First-principles data

We ran HSE06 on r2SCAN+rVV10 geometries on a slab model of the tetragonal HfO2 (001) surface (P42/nmc, free-standing, 4 cation layers) (indexing cell: 3.6 × 3.6 × 5.2 Å, adsorbates: none) (remark: not checked against measurements; it may have no barrier to the lower form; only metastable) and found that its surface energy σ (mean of both faces) is 1.32 J/m², its E − E(bulk monoclinic P21/c) is 677.6 meV per cation and its size of the vacuum-level shift from one face to the other is 0.00 eV.
When an unsupported 5-cation-layer ZrO2 (-111) slab cleaved from the monoclinic P21/c phase (per face and per 44 Å² cell: 4 O exchanged, each for 2 F) is calculated with PBEsol on r2SCAN+rVV10 geometries (remark: not checked against measurements), the surface energy σ (mean of both faces, relative to the crystal and free HF and H2O at 0 K) is -0.99 J/m², the relative energy (references: monoclinic P21/c bulk, free HF and free H2O, 0 K) is -275.5 meV per cation, the formation energy of the F-substituted slab from the clean slab and HF with loss of H2O, per O replaced by 2 F (negative if favourable) is -1.438 eV and the size of the vacuum-level shift from one face to the other is 0.00 eV.
We ran LDA on r2SCAN+rVV10 geometries on a slab model of the tetragonal Hf0.5Zr0.5O2 (101) surface (P42/nmc, free-standing, 5 cation layers) (bare slab biaxially strained by +1.5%, Hf and Zr on alternating cation planes, indices based on a 3.6 × 3.6 × 5.2 Å unit cell) (remark: not checked against measurements; it may have no barrier to the lower form; only metastable) and found that its surface energy σ (mean of both faces, relative to the equally strained crystal) is 1.50 J/m², its total energy referenced to the zero-strain bulk monoclinic phase (space group P21/c) is 543.0 meV per cation and its vacuum level (VL) offset of the +P face with respect to the −P face is -0.08 eV.
We ran PBEsol on r2SCAN+rVV10 geometries on an isolated slab of 4 cation layers cleaved from bulk rutile TiO2 (P42/mnm) along the (110) plane (unpassivated) (remark: not checked against measurements) and found that its surface energy σ (mean of both faces) is 0.52 J/m² and its size of the vacuum-level shift from one face to the other is 0.00 eV.